When La4InSnN (Cmcm) is calculated with r²SCAN, the elastic modulus c44 is 18.6 GPa, the elastic modulus c55 is 38.8 GPa and the elastic modulus c66 is 21.4 GPa.